Computed values

Calculations on the GeLaRh(11$\bar{2}$0) surface (P6$_3$/mmc, hexagonal) (4.2 Å thick layer) with HSE06 hybrid DFT (remark: doubtful: it includes the strain energy of another functional's geometry) yield a surface energy σ of 1.17 J m-2.
Calculations on the (0001) surface of FeCo4 (R-3m) (8.0 Å film) with r2SCAN meta-GGA (remark: doubtful: it includes the strain energy of another functional's geometry) yield a surface energy σ of 2.82 J m-2.
With HSE06 hybrid DFT, we obtain for the AsNi$_5$(110) surface (C2/m, monoclinic) (8.1 Å thick layer) (remark: doubtful: it includes the strain energy of another functional's geometry) a surface energy σ of 1.71 J m-2.
Calculations on the (11-20) surface of ZnAlAsSe (R3m) (4.0 Å film) with HSE06 hybrid DFT yield a surface energy σ of 0.47 J m-2.
With PET-OMAD-S (machine-learned potential), we obtain for the Al$_2$AsB$_2$N$_3$(010) surface (Cm, monoclinic) (5.3 Å thick layer) a surface energy σ of 1.30 J m-2.
With SevenNet-l3i5 (machine-learned potential), we obtain for the As$_2$CuY(100) surface (I4/mmm, tetragonal) (5.8 Å thick layer) a surface energy σ of 0.89 J m-2.
Calculations on the CuTi$_3$Zn$_2$(110) surface (P4/mmm, tetragonal) (3.9 Å thick layer) with r2SCAN meta-GGA yield a surface energy σ of 1.83 J m-2.
Calculations on the (010) surface of AgBi2O3F (P21/m) (8.9 Å film) with HSE06 hybrid DFT yield a surface energy σ of 0.34 J m-2.